Computed values

## Ba2BiSb2 (space group No. 71), (110)-oriented surface
PBE results
work function Φ: 3.69 eV

## ThCr2Si2-type BaPd2As2, (103)-oriented surface
r2SCAN results
work function Φ: 3.43 eV

## Ba2Pt2Cd (space group Immm), (001) surface
PBE results
work function Φ: 1.96 eV

## ThAuAs (space group P4/nmm), (111) surface
r2SCAN+rVV10 results
work function Φ: 3.78 eV